Simulation summary

HISS run on C vacancy near the interface of SiO2 on 4H-SiC(11-20), on the 4H-SiC side, 5.3 Å from interface 2, site with 4 Si nearest neighbors (remark: one site in one model; a metastable level in HSE06; the same calculation in HSE06 missed its lab check) finished: Fermi level above the 4H-SiC VBM at which charge states 0 and -1 have equal formation energy = 3.24 eV, Fermi level above the 4H-SiC VBM at which charge states -1 and -2 have equal formation energy = 3.19 eV